We ran rSCAN on Li2VNbO6 in Fm-3m and found that its theoretical smallest valence-to-conduction band gap at the same k-point is 0.835 eV.
We ran PET-OMAD-S (machine-learned potential) on Al2PAs in P3m1, #156 (uniaxially strained by +3% along [0001]) and found that its strain energy is 7.616 meV/atom and its uniaxial stress (tension positive) is 3.759 GPa.
When WTiSe2Te2 in P3m1, #156 is calculated with r2SCAN+rVV10, the DOS within ~0.2 eV of EF is 0.314 states/eV per atom.
We ran PET-OMat-S (machine-learned potential) on TiZrS4 in P-3m1 (remark: doubtful: it includes the strain energy of another functional's geometry) and found that its ΔEf is -1.4 eV per atom.
We ran HSE06@PBE on zinc blende CdTe in F-43m, #216 ((001) biaxial strain, ε∥ = +1.5%, ε⊥ = 0) and found that its theoretical smallest valence-to-conduction band gap at the same k-point is 1.219 eV. Measurements on unstrained CdTe (F-43m) find a band gap of 1.44 eV (298 K).
We ran r²SCAN on rock salt YSe in Fm-3m, #225 and found that its DOS within ~0.2 eV of EF is 0.495 states/eV per atom, its average electron speed at the Fermi level is 8.558 10⁵ m/s, its isotropic shear modulus μ (Hill approximation) is 35.38 GPa, its Hill-averaged Young's modulus is 93.22 GPa, its elastic constant C11 is 206.0 GPa and its elastic constant C12 is 24.56 GPa.
We ran PBE on IrCu2Al3 in Fmm2, #42 (remark: doubtful: it includes the strain energy of another functional's geometry) and found that its ΔEf is -0.2 eV per atom.
We ran PET-OMat-S (machine-learned potential) on grattarolaite (Fe3PO7) (biaxially strained by -1.2% in the (0001) plane) (remark: not the ground state) and found that its strain energy is 1.829 meV/atom and its mean in-plane normal stress in the tension-positive convention is -2.026 GPa.